Simulation summary

Formula; Symmetry; Case; Method; Remark; Result
InGaO3; R3c; +1.5% biaxial strain in the (0001) plane; MACE-MPA-0 (machine-learned potential); -; "total energy per atom referenced to zero strain 5.613 meV per atom; avg. in-plane stress (+ = tension) 5.160 GPa"
MoTiS3Se; P3m1; (0001) biaxial strain, ε∥ = +1.5%, ε⊥ = 0; GFN1-xTB (tight binding); doubtful: it relaxed to a cell whose proportions differ from the given one's by over 8%; computed band gap 0.00 eV